Calculated properties

crystal, system, method, remark, result
(101) face of α-cristobalite (SiO₂) bearing 4.9 single silanols (≡Si–OH) per square nanometre, "reaction O-H* + SiMe4 → O-SiMe3* + CH4 (first ligand exchange), 1.63 nm² surface cell", RPBE//r2SCAN+rVV10, not checked against measurements, "adsorption energy before reaction (negative if bound) 0.23 eV; reaction energy (from the separated reactants to the separated products) -1.00 eV; reaction energy (from the separated reactants to the adsorbed products, before desorption) -0.90 eV; desorption energy of the gaseous product -0.10 eV"
pristine monoclinic ZrO₂(1̄11), "etch step NF3(g) → 2 F (each on 1 Zr) + F (on 2 Zr) + N (on 1 O), which forms NO, with the surface's Zr-O and Zr-O parted, where the NO is held as a cation (NF3 breaking its N-F bond), surface unit cell of 1.33 nm²", RPBE//r2SCAN+rVV10, not checked against measurements, adsorption energy before reaction (negative if bound) 0.22 eV; reaction energy (from the separated reactants to the product) -4.50 eV
β-Si₃N₄(0001) surface with 6.0 Cl atoms and 6.0 NH groups per nm², "etch step (*N)SiCl3 + HCl(g) → *NH + SiCl4(g) (HCl breaking the last Si-N back bond; once the site has reacted with 2 HCl), 1.50 nm² supercell", HSE06-D3(BJ)//r2SCAN+rVV10 with a CCSD(T) cluster correction, not checked against measurements; includes the strain of a crowded layer, "adsorption energy before reaction (negative if bound) -0.16 eV; reaction energy (from the separated reactants to the separated products) -0.87 eV; reaction energy (from the separated reactants to the adsorbed products, before desorption) -1.38 eV; desorption energy of the gaseous product 0.51 eV"
"fluorinated alpha-Al₂O₃(0001), 15.3 F/nm²", "ligand transfer F* + AlCl2(CH3) → Cl* + AlFCl(CH3), which hands Cl to a top Al atom (originally bonded to 3 O and 3 F), surface unit cell of 1.37 nm²", RPBE//r2SCAN+rVV10, not checked against measurements, "adsorption energy before reaction (negative if bound) 0.24 eV; reaction energy (from the separated reactants to the separated products, in the surface's lowest form found) 1.07 eV"
silicon (100) surface in the 2×1 reconstruction with one hydrogen atom at each end of every dimer, "etch step (*Si)2(*SiH)Si• + CH3F(g) → (*Si)2(*SiH)SiF + CH3(g) (the dangling bond taking F from CH3F), 1.18 nm² supercell", rev-vdW-DF2//r2SCAN+rVV10, not checked against measurements, "adsorption energy before reaction (negative if bound) -0.22 eV; reaction energy (from the separated reactants to the separated products) -0.77 eV; reaction energy (from the separated reactants to the adsorbed products, before desorption) -0.91 eV; desorption energy of the gaseous product 0.14 eV"
clean InN(0001)-2×2 with In adatoms, "reaction N2H4(g) → N2H3* + H* (dissociative adsorption; N2H3 goes to the In rest atom and H to the In adatom) at an adatom and the nearest rest atom (bare In and bare In), 1.30 nm² cell", RPBE//r2SCAN+rVV10, not checked against measurements; a structure isn't fully relaxed; its electronic state is in doubt; the surface has already gained unpaired spins, adsorption energy before reaction (negative if bound) -0.86 eV
LiF(100), "ligand transfer F* + BBr3 → Br* + BFBr2, which hands Br to a top Li atom (originally bonded to 5 F), 1.18 nm² cell", RPBE//r2SCAN+rVV10, not checked against measurements, "adsorption energy before reaction (negative if bound) 0.06 eV; reaction energy (from the separated reactants to the separated products) -0.14 eV; reaction energy (from the separated reactants to the adsorbed products, before desorption) 0.03 eV; desorption energy of the gaseous product -0.17 eV"
"bare tetragonal W2N(001), of the β-Mo2N type", "etch step HF(g) → F (on 1 W) + H (on 1 N) (HF splitting its H-F bond, starting over W and N), surface unit cell of 1.46 nm²", rev-vdW-DF2//r2SCAN+rVV10, "not checked against measurements; its electronic state is in doubt; the surface is metastable, as it has a lower form", adsorption energy before reaction (negative if bound) -0.46 eV; reaction energy (from the separated reactants to the product) -1.55 eV
bare Cu2O(111), "reaction InMe3 → InMe2* + Me* (dissociative adsorption), 1.24 nm² cell", r2SCAN+rVV10, "not checked against measurements; a more strongly bound state lies off this path; includes a rearrangement of the surface; the gas binds more strongly elsewhere, from where a barrier would be higher; the reference surface relaxed to a lower form; the surface rearranged as it relaxed", adsorption energy before reaction (negative if bound) -2.05 eV
"hydroxylated wurtzite ZnO(0001), with 5.6 bridging OH per nm²", "reaction O-SnMe(NMe2)2* + H2O → O-SnMe(NMe2)(OH)* + HNMe2 (co-reactant's ligand exchange; following O-H* + SnMe(NMe2)3 → O-SnMe(NMe2)2* + HNMe2; the grafted Sn is bonded to one O and one OH of the surface), 1.08 nm² cell", HSE06-D3(BJ)//r2SCAN+rVV10, not checked against measurements; the polar slab has an unscreened field; the reference surface relaxed to a lower form; the surface rearranged as it relaxed, "adsorption energy before reaction (negative if bound) -1.28 eV; reaction energy (from the separated reactants to the separated products) -0.70 eV; reaction energy (from the separated reactants to the adsorbed products, before desorption) -1.22 eV; desorption energy of the gaseous product 0.52 eV"
"hydroxylated TiO₂ (anatase) (001), 4.7 terminal OH/nm^2", "reaction OH* + EtOH → OEt* + H2O (surface group's replacement), surface cell area 1.28 nm²", rev-vdW-DF2//r2SCAN+rVV10, not checked against measurements, "adsorption energy before reaction (negative if bound) -0.81 eV; reaction energy (from the separated reactants to the separated products) -0.23 eV; reaction energy (from the separated reactants to the adsorbed products, before desorption) -0.44 eV; desorption energy of the gaseous product 0.21 eV"
clean InAs(110), "reaction AsH2C(CH3)3(g) → AsHC(CH3)3* + H* (dissociative adsorption; AsHC(CH3)3 goes to the In atom and H to the As atom) at two bonded surface atoms (bare In and bare As), 1.57 nm² cell", ωB97M-V//r2SCAN+rVV10, not checked against measurements, adsorption energy before reaction (negative if bound) -1.00 eV; reaction energy (from the separated reactants to the product) -0.87 eV
amorphous Ta2O5 with 4.7 OH per nm², "reaction O-H* + AlCl3 → O-AlCl2* + HCl (first ligand exchange), 1.27 nm² cell", HSE06-D3(BJ)//r2SCAN+rVV10, not checked against measurements; one patch of a glass that a learned potential made; other bonds change too, adsorption energy before reaction (negative if bound) -3.02 eV
LaCl3(10-10), "ligand transfer Cl* + Hacac → acac* + HCl, which hands acac to a top La atom (originally bonded to 8 Cl), 1.96 nm² cell", ωB97M-V//r2SCAN+rVV10, not checked against measurements, "adsorption energy before reaction (negative if bound) -1.48 eV; reaction energy (from the separated reactants to the separated products) -0.28 eV; reaction energy (from the separated reactants to the adsorbed products, before desorption) -0.56 eV; desorption energy of the gaseous product 0.27 eV"
"Ge(100)-(2×1), with one F on each dimer atom", "etch step (*Ge)2(*GeF)GeF + HCl(g) → (*Ge)2GeClF + *GeHF (HCl breaking the Ge-Ge dimer bond), 1.28 nm² cell", RPBE//r2SCAN+rVV10, not checked against measurements, adsorption energy before reaction (negative if bound) 0.11 eV; reaction energy (from the separated reactants to the product) -0.19 eV
bare bixbyite Y2O3(111), "etch step CH2F2(g) → CH2F (on 1 O and 1 Y) + F (on 3 Y) (CH2F2 breaking its C-F bond), 1.94 nm² cell", rev-vdW-DF2//r2SCAN+rVV10, not checked against measurements, adsorption energy before reaction (negative if bound) -0.76 eV; reaction energy (from the separated reactants to the product) -3.14 eV
pristine monoclinic HfO₂(1̄11), "ligand transfer O* + TaF5 → O-TaF4* + F*, which hands F to a top Hf atom (originally bonded to 6 O), surface unit cell of 1.31 nm²", RPBE//r2SCAN+rVV10, not checked against measurements, adsorption energy before reaction (negative if bound) -1.80 eV; reaction energy (from the separated reactants to the product) -1.25 eV
β-ZrF4(-111), "ligand transfer F* + Al(CH3)3 → CH3* + AlF(CH3)2, which hands CH3 to a top Zr atom (originally bonded to 6 F), 1.80 nm² cell", ωB97M-V//r2SCAN+rVV10, not checked against measurements, "adsorption energy before reaction (negative if bound) -0.78 eV; reaction energy (from the separated reactants to the separated products) 0.33 eV; reaction energy (from the separated reactants to the adsorbed products, before desorption) -1.20 eV; desorption energy of the gaseous product 1.53 eV"
(110) MgF₂ surface, "ligand transfer F* + Ga(CH3)3 → CH3* + GaF(CH3)2, which hands CH3 to a top Mg atom (originally bonded to 5 F), surface unit cell of 1.58 nm²", RPBE//r2SCAN+rVV10, not checked against measurements, adsorption energy before reaction (negative if bound) 0.20 eV
"clean Si0.5Ge0.5(001)-2×1, strained to the lattice of Si (−2.0%)", "reaction PH3(g) → PH2* + H* (dissociative adsorption; PH2 goes to the Si atom and H to the Ge atom) at the two atoms of one dimer (bare Si and bare Ge), 2.36 nm² cell", HSE06-D3(BJ)//r2SCAN+rVV10, not checked against measurements; one random arrangement of the alloy, adsorption energy before reaction (negative if bound) -1.37 eV; reaction energy (from the separated reactants to the product) -1.89 eV
Cl-covered Ge(001)-2×1, "reaction BH3(g) + Cl* → BH2* + HCl(g) (exchange with a surface group; the two bonds swap partners) at a surface Sn atom next to Ge, 2.56 nm² cell", rev-vdW-DF2//r2SCAN+rVV10, not checked against measurements, adsorption energy before reaction (negative if bound) -0.45 eV; reaction energy (from the separated reactants to the separated products) 0.15 eV
bare (110) surface of GaAs, "etch step PF3(g) → F (on 1 Ga) + PF2 (on 1 As) (PF3 breaking its P-F bond), 1.35 nm² supercell", RPBE//r2SCAN+rVV10, not checked against measurements, adsorption energy before reaction (negative if bound) 0.15 eV; reaction energy (from the separated reactants to the product) 0.50 eV
bare Co(0001), "reaction NH3 → NH2* + H* (dissociative adsorption), 0.84 nm² cell", rev-vdW-DF2//r2SCAN+rVV10, not checked against measurements, "adsorption energy before reaction (negative if bound) -0.89 eV; reaction energy (from the separated reactants to the product) -0.77 eV; reaction energy (from the separated reactants to the product, at the best site found) -0.83 eV"
otherwise H-covered GaN(0001), "reaction GeH4(g) + NH2* → NH(GeH3)* + H2(g) (exchange with a surface group; the two bonds swap partners) at a surface Ga atom, H on three top atoms in four, a neighbouring Ga bears H, 1.05 nm² cell", r2SCAN+rVV10, not checked against measurements; the surface rearranged as it relaxed, "adsorption energy before reaction (negative if bound) -0.62 eV; reaction energy (from the separated reactants to the separated products) -0.05 eV; reaction energy (from the separated reactants to the adsorbed products, before desorption) -0.29 eV; desorption energy of the gaseous product 0.24 eV"
hydroxylated hexagonal La₂O₃(0001) surface with 10.0 OH/nm², "reaction O-H* + TiCl4 → O-TiCl3* + HCl (first ligand exchange), surface cell area 1.20 nm²", rev-vdW-DF2//r2SCAN+rVV10, not checked against measurements; other bonds change too, adsorption energy before reaction (negative if bound) -3.09 eV
rutile-structured SnO₂ (110) surface without adsorbates, "etch step Br2(g) → Br (on 1 O) + Br (on 1 Sn) (Br2 breaking its Br-Br bond), 1.29 nm² supercell", r2SCAN+rVV10, not checked against measurements; sensitive to the slab's thickness, adsorption energy before reaction (negative if bound) -1.10 eV; reaction energy (from the separated reactants to the product) -1.25 eV
adsorbate-free zinc-blende ZnS(110) surface, "etch step *ZnBr + HBr(g) → *ZnBr-Br + H (on 1 S), where Br is shared with Zn (HBr splitting its H-Br bond; once the site has reacted with 1 HBr), surface unit cell of 1.22 nm²", rev-vdW-DF2//r2SCAN+rVV10, not checked against measurements, adsorption energy before reaction (negative if bound) -0.82 eV; reaction energy (from the separated reactants to the product) -0.60 eV
bare TiO₂-terminated tetragonal SrTiO₃(001), "etch step *TiBr + HBr(g) → *TiBr-Br + H (on 1 O) (HBr splitting its H-Br bond; once the site has reacted with 1 HBr), surface unit cell of 1.21 nm²", ωB97M-V//r2SCAN+rVV10, not checked against measurements, adsorption energy before reaction (negative if bound) -0.56 eV
AlN(101̄0) (clean surface), "reaction PH3(g) → PH2* + H* (dissociative adsorption; PH2 goes to the Al atom and H to the N atom) at two bonded surface atoms (bare Al and bare N), 1.23 nm² surface cell", rev-vdW-DF2//r2SCAN+rVV10, not checked against measurements, adsorption energy before reaction (negative if bound) -1.08 eV; reaction energy (from the separated reactants to the product) -2.32 eV
(011̄2) InF₃ surface, "ligand transfer F* + BBr3 → Br* + BFBr2, which hands Br to a top In atom (originally bonded to 6 F), surface unit cell of 1.17 nm²", RPBE//r2SCAN+rVV10, not checked against measurements, "adsorption energy before reaction (negative if bound) -0.71 eV; reaction energy (from the separated reactants to the separated products) -0.99 eV; reaction energy (from the separated reactants to the adsorbed products, before desorption) -0.46 eV"
(0001) LaF₃ surface, "ligand transfer F* + B(CH3)3 → CH3* + BF(CH3)2, which hands CH3 to a top La atom (originally bonded to 9 F), surface unit cell of 1.33 nm²", ωB97M-V//r2SCAN+rVV10, not checked against measurements, "adsorption energy before reaction (negative if bound) -0.77 eV; reaction energy (from the separated reactants to the separated products) 1.39 eV; reaction energy (from the separated reactants to the adsorbed products, before desorption) 0.83 eV; desorption energy of the gaseous product 0.55 eV"